First-principles data

* (0001) surface of β-Si3N4 bearing 6.0 NH2 and 6.0 NH per square nanometer, band of the antisymmetric deformation of CH3 bonded to C (2 modes per cell) at the reacting site after the step N-H* + Si(nPr)Cl3 → N-Si(nPr)Cl2* + HCl, simulation cell of 1.5 nm²: DFT (PBEsol) (remark: such values missed their lab check in r2SCAN+rVV10; the product may have lower forms) harmonic freq. (intensity-weighted avg.) 1422 cm^-1
* a-HfO2 with a surface OH coverage of 6.7 per nm², reaction [C2H5S]* + Hf(NMe2)4 → NMe2* + [C2H5S]Hf(NMe2)3 (Hf(NMe2)4 = tetrakis(dimethylamido)hafnium) at a full inhibitor layer of ethanethiol (bound by EtSH + OH* → C2H5S* + H2O; 3.3 per nm²), A = 1.19 nm², P = 10 Pa: transition-state theory on r²SCAN+rVV10 (remark: not checked against measurements; from a constrained structure, not a true saddle; in the adsorbed product the ligand only bridges to the surface; one patch of a glass that a learned potential made; the products lie above the transition state; with estimated vibrations) common logarithm of the net per-site reaction rate in s⁻¹ at 150 °C, competition from other reactions ignored -8.3, common logarithm of the net per-site reaction rate in s⁻¹ at 250 °C, competition from other reactions ignored -8.2, common logarithm of the net per-site reaction rate in s⁻¹ at 350 °C, competition from other reactions ignored -8.1
* aqueous conversion of [Zr(C6H5O7)(OH)(H2O)4] (square antiprismatic, singlet, ligand bound by 1 alcohol O and 2 carboxyl O, protonated at carboxyl O) to [Zr(C6H6O7)(OH)2(H2O)] (octahedral, singlet, ligand bound by 1 alcohol OH and 2 carboxyl O, protonated at carboxyl O and coordinated alcohol O), balanced by liquid water; ligand, in any protonation state: citrate: PBE0-D3(BJ)/SMD//B3LYP-D4 with no outer waters (remark: not checked against measurements) standard Gibbs energy change (ΔG°, 25 °C) -17.0 kJ/mol
* amorphous InGaZnO4 of low density (5.24 g/cm³), O atom (bonded to 2 Ga and 1 Zn; 3.05 Å from the defect) at interstitial H (charge -1; as H on metal; nearest metals Zn at 1.7 Å, Zn at 1.8 Å, Zn at 3.5 Å, Ga at 3.6 Å and In at 3.7 Å): LAK on r²SCAN geometries (remark: such values missed their lab check; a learned potential made the glass; usually not the lowest form at this charge; includes a lasting rearrangement of the glass) ¹⁷O quadrupolar coupling constant C_Q 3.59 MHz